{"compound": "Ti diffusion along the coincidence interface of Cu(111) with N-terminated WC-type TaN(0001)", "system": "matched at 4:3 surface cells, rotated by 30°, TaN strained by -0.6% and -0.6%", "method": "r²SCAN", "remark": "this method missed its lab check; an idealized interface", "E(substitutional Ti) − E(most stable Ti state there) [eV]": 0.00, "energy of the Ti–vacancy pair on the Cu lattice sites above the Ti ground-state configuration there [eV]": 0.11}
{"compound": "Ti diffusion along the coincidence interface of Cu(111) with bcc Ta(110)", "system": "14:10 surface cells in registry, relative rotation 10.2°, tantalum strained by 3.1% and -2.7%", "method": "r²SCAN", "remark": "this method missed its lab check; an idealized interface", "E(substitutional Ti) − E(most stable Ti state there) [eV]": 0.00, "energy of the Ti–vacancy pair on the Cu lattice sites above the Ti ground-state configuration there [eV]": 0.46}